Simulation summary

compound; symmetry; system; method; result
CrFCl2; Immm; -; DFT (LDA); theoretical E_gap 0.45 eV
Zr3Ti3CoSeS; P-6; -; DFT-r2SCAN; compression modulus 144 GPa
orthorhombic ordered Cs0.5Na2.5As; Immm; -; DFT-HSE06; average volume per atom 33.1 Å^3/atom
PdGeS2Se; C2/m; +1.5% biaxial strain in the (010) plane, other dimensions held; DFT-HSE06; theoretical E_g (direct) 2.372 eV